Calculated properties

orthorhombic Ba2In2AsP (space group Pmn21) by DFT (LDA) → density of states within about 0.4 eV of the Fermi level 0.219 states/eV per atom
cubic V14PdIr (space group Pm-3m) by optB88-vdW (remark: doubtful: it includes the strain energy of another functional's geometry) → energy of mixing from V7Ir and V7Pd in the Im-3m structure -2.767 meV/atom
orthorhombic CdHgS2(010) (space group Pmc21), 14.3 Å film by DFT-HSE06 → electron affinity 4.76 eV
cubic Mn2ZnGa(110) (space group Fm-3m), 8.3 Å film by r²SCAN+rVV10 (remark: doubtful) → spin polarisation near the Fermi level -32.93 %
CBiO3, neutral V_{C} center in a sheet, 40-atom cell by DFT (LDA) (remark: doubtful) → work function 5.19 eV
tetragonal TiCu2Sb (space group P4/mmm) by r²SCAN+D3(BJ)-ATM → density of states within about 0.4 eV of the Fermi level 0.445 states/eV per atom
monoclinic ZrTeSe4 (space group C2/m), 2D sheet, 1 layer by rVV10 → computed smallest direct gap 1.014 eV
orthorhombic MoPt2Si3 (space group Pmc21) by DFT-r2SCAN → density of states within about 0.4 eV of the Fermi level 0.204 states/eV per atom
Y2C electride (space group R-3m) by optB86b-vdW → density of states within about 0.2 eV of the Fermi level 0.926 states/eV per atom, mean Fermi velocity 2.127 10⁵ m/s
triclinic KCN6O2 (space group P-1) by DFT-r2SCAN → volume 13.0 Å³ per atom
rhombohedral BaNi4O8 (space group R-3m) by MS1 → largest spin moment on one atom 1.610 μB
triclinic PtTeCl2 (space group P-1), 2D sheet, 4 layers by rVV10 → electron effective mass 0.71 electron masses
Co3Si (space group Pm-3m), (311) surface, 10.4 Å film by DFT-r2SCAN (remark: doubtful: the cells may differ in a second way, such as a distortion that only some of them made, so their differences needn't come from the stated change) → magnetic moment 1.00 μB per atom
SrRuSi3 (space group I4mm) by DFT-PBEsol → bulk modulus 107 GPa
cubic In3Sn(111) (space group Pm-3m), 13.6 Å film by HISS → computed band gap 0.00 eV; vs experiment: bulk In3Sn (I4/mmm): band gap 0 eV (a metal, no gap)
rhombohedral Y2PtTe (space group R-3m) by DFT-PBEsol → density of states within about 0.2 eV of the Fermi level 0.574 states/eV per atom, mean Fermi velocity 3.568 10⁵ m/s, shear modulus (Hill average) 30.98 GPa, Young's modulus (Hill average) 81.41 GPa, elastic constant C11 112.2 GPa, elastic constant C12 42.22 GPa
MgY2HfO6 (space group R3) by DFT-HSE06 → lattice constant a 5.538 Å, lattice constant c 14.36 Å
orthorhombic In4Al4As3Sb5 (space group Fmm2), neutral As_{Al} center (next to 2 As and 2 Sb), 32-atom cell, from the pure elements by r²SCAN+D3(BJ) → formation energy 1.95 eV
Ba3Pd2Cu2 (space group C2/m) by PET-OMat-S (machine-learned potential) → bulk modulus 32 GPa
monoclinic BiSbS3 (space group C2/m) by DFT (LDA) → computed band gap 0.45 eV
hexagonal ZrAuCu (space group P-6m2) by DFT-PBEsol → density of states within about 0.4 eV of the Fermi level 0.599 states/eV per atom
trigonal Zr2TiS6 (space group P-3m1), neutral V_{Ti} center, 36-atom cell, from the pure elements by rVV10 → formation energy 6.92 eV
Mg2Sc2Ir4B (space group I4/mmm), (101) surface, 18.7 Å film by HSE12s → computed band gap 0.00 eV
MgSc4RuGa2 (space group R-3m), neutral Ga-on-Ru antisite, 32-atom cell by DFT-r2SCAN → mean outward shift of the defect site's first shell of neighbours 0.063 Å, largest shift of a host atom 0.099 Å
tetragonal Cr2AgS4 (space group I41/amd) by DFT-PBEsol → density of states within about 0.4 eV of the Fermi level 0.445 states/eV per atom, spin polarisation near the Fermi level 79.96 %, largest spin moment on one atom 2.578 μB
rhombohedral KGdS2 (space group R-3m) by DFT-r2SCAN → formation energy -2.17 eV per atom
VSb3Se8 (space group R-3m), sheet, 1 layer by rVV10 → magnetic moment 0.09 μB per atom
beta′-TiCu4(100), 11.6 Å film by DFT-PBEsol → density of states within about 0.2 eV of the Fermi level 0.547 states/eV per atom
orthorhombic Ag2SnTe3 (space group Fdd2), Pb_{Ag} center (site 1 of 3), 1 in 8 by DFT-HSE06 → computed gap between filled and empty levels 0.000 eV
La6IrSn2 (space group P-62m), (10-10) surface, 22.0 Å film by HISS → work function 2.49 eV
rhombohedral RbCrSe2(11-20) (space group R-3m), 3.8 Å film by DFT-r2SCAN → work function 3.48 eV
cubic VPd3 (space group Pm-3m) by DFT-r2SCAN (remark: not the ground state; doubtful) → density of states within about 0.4 eV of the Fermi level 0.902 states/eV per atom, spin polarisation near the Fermi level 54.10 %